formula	space group	system	functional	remark	result	experiment
tetragonal Ni<sub>8</sub>Ti	I4/mmm, #139	-	MEAM (force field)	-	bulk modulus 177 GPa	-
orthorhombic AlPt<sub>6</sub>Mg<sub>5</sub>	Immm, #71	neutral missing Mg atom (site 1 of 3), 24-atom cell	PBEsol	-	density of states within about 0.4 eV of the Fermi level 0.239 states/eV per atom	-
tetragonal ZrO<sub>2</sub>	-	Ir-for-Zr substitution, 1 in 16	HSEsol	-	calculated widest gap near the Fermi level 2.173 eV; calculated gap between filled and empty levels 2.173 eV; net spin moment of the cell 1 μB; largest spin moment on one atom 0.585 μB	undoped ZrO2 (tetragonal, P42/nmc): band gap = 5.8 eV
tetragonal Al<sub>5</sub>RuTaTi	P4/mmm, #123	neutral missing Ru atom, 32-atom cell, from the pure elements	MACE-MPA-0 (machine-learned potential)	-	formation energy 1.21 eV	-
cubic Y<sub>4</sub>O	Pm-3m, #221	-	r2SCAN+SOC	-	density of states within about 0.4 eV of the Fermi level 1.180 states/eV per atom	-
monoclinic ZrHf<sub>2</sub>C<sub>3</sub>	C2/m, #12	neutral missing C atom (next to 3 Hf and 3 Zr), 24-atom cell	PBEsol	-	density of states within about 0.4 eV of the Fermi level 0.215 states/eV per atom	-
Sc2AlSi2	C2/m	Ga substituting for Si, 1 in 12	r2SCAN	-	lattice constant a 6.769 Å; lattice constant b 8.106 Å; lattice constant c 3.950 Å; mean distance from the doped site to its 9 nearest neighbours 2.739 Å; change in volume per atom 0.627 %	-
hexagonal InPdSr	P-62m, #189	-	GAM	doubtful	density of states within about 0.2 eV of the Fermi level 0.551 states/eV per atom	-
MgGa2SiN4	I-42m	(100) surface, 4.5 Å film	N12	doubtful: it includes the strain energy of another functional's geometry	surface energy 3.15 J/m2	-
hexagonal IrSc<sub>6</sub>Sb<sub>2</sub>	P-62m, #189	(10-10) facet, 6.6 Å film	HSE06	-	work function 3.16 eV	-
monoclinic Zn<sub>2</sub>MgTe<sub>3</sub>	Cc, #9	-	HSE06	-	shortest distance between two atoms 2.659 Å	-
monoclinic ordered In<sub>0.6</sub>Ga<sub>0.4</sub>As	C2, #5	(100) facet, 18.7 Å film	r2SCAN+D3(BJ)	-	electron affinity 3.59 eV	-
tetragonal NiLaGeN	P4/nmm, #129	neutral Ni-on-Ge antisite defect, 32-atom cell	r2SCAN	-	largest shift of a host atom 0.054 Å	-
orthorhombic Co<sub>5</sub>FeZr<sub>6</sub>	Cmmm, #65	-	HISS	-	calculated band gap 0.00 eV	-
orthorhombic Zn<sub>3</sub>Rb<sub>2</sub>S<sub>4</sub>	Ibam, #72	Se-for-S substitution, 1 in 16	HSE06	-	lattice constant a 5.819 Å; lattice constant b 11.19 Å; lattice constant c 13.70 Å; mean distance from the doped site to its 3 nearest neighbours 2.494 Å; change in volume per atom 0.847 %	-
Sc2Co2GeSi	P4mm	-	MACE-MPA-0 (machine-learned potential)	-	volume 15.8 Å³/atom	-